First-principles data

At the r2SCAN on r2SCAN+rVV10 geometries level, a surface Ta atom (bonded to 10 Ta, and to Ti of the adsorbate; 0.3 Å below the adsorbate-free surface's top heavy atom) beside the adsorbed product of the step TiCl3* → TiCl2* + Cl* (earlier: TiCl4 dissociates at its bond to Cl) on bare (110)-oriented tantalum surface (surface concentration Γ = 0.81 nm⁻²) (remark: may be in another magnetic state; the product may have lower forms) shows an initial-state Bader charge of Ta (no core hole) of -0.36 e and an atoms-in-molecules (AIM) charge on Ta with the core vacancy present and its charge counted of -1.07 e.
According to r²SCAN, a Ta atom (bonded to 5 N at 2.17 to 2.27 Å and 1 Ta at 2.85 Å; 2.1 Å from the defect's centre; 4.5 Å into the electrode from the electrode's other outer plane) at an N vacancy (4.4 Å into the electrode from the electrode's outer plane) in a stack of TaN(001)/a-HfO2/TaN(001) stack with 4.8 extra O atoms per nm² (remark: one small model of the interface; the stack has a lower, rebuilt form) has a ground-state atoms-in-molecules (AIM) charge on Ta of 1.49 e.